TaNb in Cmmm, No. 65; PET-OMAD-S (machine-learned potential); bulk modulus B0: 161 GPa
VMoIrCu in Pmmm, No. 47; DFT-PBEsol; bulk modulus B0: 265 GPa
cubic potassium zinc fluoride; AFQMC; bulk modulus B0: 77 GPa; vs expt.: bulk modulus = 79.97 GPa (cubic perovskite, 295 K, adiabatic, from single-crystal elastic constants, ultrasonic pulse)
CdZn4O5 in R3m, No. 160; PET-OMAD-S (machine-learned potential); bulk modulus B0: 132 GPa
Ga4Te3Se3 in P1; PET-OMat-S (machine-learned potential); bulk modulus B0: 22 GPa
Ir5Si in Cmmm, No. 65; DFT-PBEsol; bulk modulus B0: 348 GPa
BeZn5SSe5 in Pm; MACE-MPA-0+D3(BJ) (machine-learned potential); bulk modulus B0: 68 GPa
Sr3STe2 in I4/mmm, No. 139; DFT-PBEsol; bulk modulus B0: 39 GPa
MnCo2FeN in P4/mmm, No. 123; PET-OMat-S (machine-learned potential); bulk modulus B0: 179 GPa
VRu2Si in P4/mmm, No. 123; DFT (r2SCAN); bulk modulus B0: 280 GPa
Ga4BSb5 in I-4, No. 82; PET-MAD-S 1.6 (machine-learned potential); bulk modulus B0: 57 GPa
AuSbSe2 in R-3m, No. 166; PET-OMat-S (machine-learned potential); bulk modulus B0: 38 GPa